Calculated properties

formula; symmetry; theory; remark; formation energy [eV per atom]
CaRhAsF; P4/nmm; SOGGA; doubtful: it includes the strain energy of another functional's geometry; -1.9
Zn2CdHgTe2Se2; C2; OFR2; doubtful: it includes the strain energy of another functional's geometry; -0.5
Ag2ZnSiO4; Pc; DFT-PBEsol; -; -1.5
KCuHfS3; Cmcm; DFT-HSE06; -; -1.4
YBi3C6N12; R3; MACE-MPA-0 (machine-learned potential); -; -0.1
In3Al4P2As5; Cm; DFT-r2SCAN; -; -0.5
La3YBi3Sb; Amm2; DFT-HSE06; doubtful: it includes the strain energy of another functional's geometry; -1.3
Ca2AgCu2; C2/c; MACE-MPA-0 (machine-learned potential); -; -0.2
Li3Hg2In3Se3S5; P1; DFT-PBEsol; -; -0.7
AgPt3AlGa; Pmc21; DFT-r2SCAN; -; -0.6
CaCu4Zn4; I4/m; vdW-DF-cx; doubtful: it includes the strain energy of another functional's geometry; 0.0
Rb2SrZn2Se2S2; Cm; DFT-PBEsol; -; -1.2